DFT results

Q: What does AM05+SOC give for rhombohedral ordered Sn0.5Ge2.5C (R3m, #160) ((0001) biaxial strain, ε = +1.5%)?
A: The density of states within about 0.2 eV of the Fermi level is 0.078 states/eV per atom.

Q: What does HSE03 give for In4NAs3 (Amm2)?
A: The density of states within about 0.2 eV of the Fermi level is 0.101 states/eV per atom.

Q: What does DFT-HSE06 give for tetragonal SnZrHf (P4/nmm, #129)?
A: The density of states within about 0.2 eV of the Fermi level is 0.617 states/eV per atom.

Task: estimate the r2SCAN-L result for hexagonal Ga2Cu2ZrY (P-6m2, #187).
Answer: density of states within about 0.2 eV of the Fermi level 0.787 states/eV per atom

Task: estimate the optB86b-vdW result for tetragonal CuV (P4/mmm, #123) (using the VPt cell parameters).
Answer: density of states within about 0.2 eV of the Fermi level 1.395 states/eV per atom and mean Fermi velocity 3.048 10⁵ m/s

Q: What does r2SCAN+rVV10 give for InCu (P63/mmc)?
A: The density of states within about 0.2 eV of the Fermi level is 0.424 states/eV per atom and the mean Fermi velocity is 10.65 10⁵ m/s.

Q: What does DFT-HSE06 give for tetragonal CuPtPd2 (P4/mmm, #123) (using the Pd2PtAu cell parameters)?
A: The density of states within about 0.2 eV of the Fermi level is 1.020 states/eV per atom and the mean Fermi velocity is 3.464 10⁵ m/s.

Q: What does vdW-DF2 give for cubic CuRuAl2 (Fm-3m, #225)?
A: The density of states within about 0.2 eV of the Fermi level is 0.444 states/eV per atom and the mean Fermi velocity is 6.460 10⁵ m/s.

Task: estimate the DFT-HSE06 result for rhombohedral In5N2PAs2 (R3m, #160).
Answer: density of states within about 0.2 eV of the Fermi level 0.066 states/eV per atom

Q: What does rev-vdW-DF2 give for hexagonal PtRhRu4 (P-6m2, #187)?
A: The density of states within about 0.2 eV of the Fermi level is 1.062 states/eV per atom.

Task: estimate the DFT-PBEsol result for FeB-type MnB (Pnma) (+2% biaxial strain in the (100) plane, other dimensions held).
Answer: density of states within about 0.2 eV of the Fermi level 0.521 states/eV per atom, spin polarisation near the Fermi level 30.35 %, largest spin moment on one atom 1.855 μB, energy relative to the unstrained cell 13.15 meV/atom and mean in-plane stress, positive in tension 12.73 GPa

Task: estimate the revTPSS result for orthorhombic NiCu3 (Pmm2, #25).
Answer: density of states within about 0.2 eV of the Fermi level 0.532 states/eV per atom and mean Fermi velocity 4.526 10⁵ m/s